First-principles data

## amorphous InGaZnO4 (cooled at 270 K/ps), Ga atom (bonded to 4 O; to 5 O without the defect; 3.95 Å from the defect) at an O vacancy holding one H (charge -1; as H on metal; the missing O was bonded to 2 In and 2 Ga; nearest metals Ga at 2.1 Å, In at 2.4 Å, Ga at 2.4 Å, In at 2.8 Å and In at 3.2 Å)
r2SCAN meta-GGA results
remark: not checked against measurements; a learned potential made the glass; it may ionize in a larger cell; metals trap two of the electrons, and in HSE06 such forms are almost never as stable as charge +1; includes a lasting rearrangement of the glass; without the cell's charged background, about 0.2 eV higher per unit of positive charge; with the core hole its sign may differ
initial-state ΔBE(Ga 1s) vs. the Ga mean in the defect-free film: 0.14 eV
initial-state Ga 1s core-level binding energy shift relative to the same atom in the defect-free structure: 0.20 eV